Computed values

the gas-phase dissociative ionization e⁻ + SbH2(tBu) → SbH(tBu) + H⁺ + 2 e⁻ was studied in B2GP-PLYP-D3(BJ)//ωB97X-D3(BJ) (remark: not checked against measurements), where its minimum energy thermochemically required for the reaction at 0 K equals 16.30 eV.

Within ωB97M-V//ωB97X-D3(BJ), the dissociative attachment process e + ReOCl → O + ReCl⁻ in the gas phase (remark: not checked against measurements; includes a large, rough spin-orbit shift) is found to have a minimum energy thermochemically required for the reaction at 0 K of 4.84 eV.

Within CCSD(T)//ωB97X-D3(BJ), electron-impact dissociative attachment of BO(OH) gas forming B(OH) and O⁻ (remark: not checked against measurements) is found to have a minimum energy thermochemically required for the reaction at 0 K of 6.18 eV.

Within PBE0-D3(BJ)//ωB97X-D3(BJ), the gas-phase dissociative electron attachment e⁻ + ZrPhCl3 → ZrCl3⁻ + Ph (remark: not checked against measurements; a ground state's spin is unsure) is found to have a minimum energy thermochemically required for the reaction at 0 K of 2.07 eV.

Within ωB97M-V//ωB97X-D3(BJ), the gas-phase dissociative ionization e⁻ + GeMe2(NH2)2 → GeMe(NH2)2⁺ + CH3 + 2 e⁻ (remark: not checked against measurements) is found to have a minimum energy thermochemically required for the reaction at 0 K of 9.18 eV.

the gas-phase dissociative ionization e⁻ + TiCl3(OMe) → TiCl3 + OCH3⁺ (rearranged) + 2 e⁻ was studied in CCSD(T)//ωB97X-D3(BJ) (remark: not checked against measurements; some of this molecule's thresholds have a large triples correction), where its minimum energy thermochemically required for the reaction at 0 K equals 11.46 eV.

the gas-phase dissociative ionization e⁻ + SiEtCl → SiCl + C2H5⁺ + 2 e⁻ was studied in r2SCAN-D4//ωB97X-D3(BJ) (remark: not checked against measurements), where its minimum energy thermochemically required for the reaction at 0 K equals 10.97 eV.

Within r2SCAN-D4//ωB97X-D3(BJ), the electron-induced loss of a singly charged bromine cation from gas-phase VOBr3 leaving neutral VOBr2 and 2 free electrons (remark: not checked against measurements) is found to have a minimum energy thermochemically required for the reaction at 0 K of 14.89 eV.

Within ωB97M-V//ωB97X-D3(BJ), the gas-phase ion-pair formation e⁻ + CuCp(PMe3) → CuCp⁻ + PMe3⁺ + e⁻ (remark: not checked against measurements; a structure keeps a stray imaginary mode) is found to have a minimum energy thermochemically required for the reaction at 0 K of 9.20 eV.

Within B2GP-PLYP-D3(BJ)//ωB97X-D3(BJ), the dissociative attachment process e + SiHClI → H + SiClI⁻ in the gas phase (remark: not checked against measurements) is found to have a minimum energy thermochemically required for the reaction at 0 K of 0.55 eV.

the gas-phase reaction of In(OH) with a free electron to produce In and the OH⁻ anion was studied in r2SCAN-D4//ωB97X-D3(BJ) (remark: not checked against measurements), where its minimum energy thermochemically required for the reaction at 0 K equals 2.35 eV.

Within PBE0-D3(BJ)//ωB97X-D3(BJ), the gas-phase ion-pair dissociation e⁻ + MoCl2Br2 → MoCl2Br⁺ + Br⁻ + e⁻ (remark: not checked against measurements) is found to have a minimum energy thermochemically required for the reaction at 0 K of 8.46 eV.